Computed values

- trigonal Ca2PbSe3 (space group #164): PET-OMAD-S (machine-learned potential) (remark: without LO-TO splitting) ω_max(Γ) 243 cm⁻¹
- Ta2TiSi3C6 (space group P3m1), +2.4% shear strain between [0001] and [11-20]: PBEsol (remark: without LO-TO splitting) ω_max(Γ) 769 cm⁻¹